We ran rev-vdW-DF2 on the gas-to-solid reaction forming one Mo(s) from MoCl₅(g) and 5/4 N₂H₄(g), with 5/4 N₂(g) and 5 HCl(g) as by-products (remark: this method missed its lab check, putting depositions too far uphill) and found that its ΔE_rxn (electronic) is 0.40 eV, its reaction Gibbs energy at 200 °C with all gaseous species at partial pressures of 1 bar is -2.69 eV, its reaction Gibbs energy at 300 °C with all gaseous species at partial pressures of 1 bar is -3.21 eV and its reaction Gibbs energy at 400 °C with all gaseous species at partial pressures of 1 bar is -3.73 eV.